r2SCAN predicts that FeAl2S4 in I-4, tetragonal has a formation energy of -1.05 eV atom⁻¹.
r²SCAN+rVV10 gives Tl2Ca(CO3)2 in R-3m, rhombohedral a formation energy of -1.81 eV atom⁻¹.
r2SCAN gives ordered SrZnGe0.5Si0.5 in P-6m2, hexagonal a formation energy of -0.57 eV atom⁻¹.
r2SCAN predicts that Rh2AgSi in P4/mmm, tetragonal has a formation energy of -0.48 eV atom⁻¹.
r²SCAN+U predicts that Fe2(TeO3)3 in Pnma, orthorhombic has a formation energy of -1.35 eV atom⁻¹.
r2SCAN predicts that Ti2MnPt3 in P4/mmm, tetragonal has a formation energy of -0.92 eV atom⁻¹.
r2SCAN predicts that TiMnGa in P63/mmc has a formation energy of -0.43 eV atom⁻¹.
r²SCAN+U+rVV10 predicts that Co2(SeO3)Cl2 in P21/m, monoclinic has a formation energy of -1.05 eV atom⁻¹.
r2SCAN gives LaCo2Ga2 in Fmmm, orthorhombic a formation energy of -0.30 eV atom⁻¹.
r2SCAN gives BaTbNpO6 in P-31c a formation energy of -3.18 eV atom⁻¹.
r2SCAN predicts that CoBiSb in Pmn21 has a formation energy of 0.07 eV atom⁻¹.
r²SCAN+rVV10 gives CH8N3O3P in P21, monoclinic a formation energy of -0.83 eV atom⁻¹.